Calculated properties

[SG4] Y8SiAs4S3 (space group R-3m), Ge substituting for As (site 1 of 2), 1 in 8 (remark: doubtful: it includes the strain energy of another functional's geometry): substitutional energy = 1.25 eV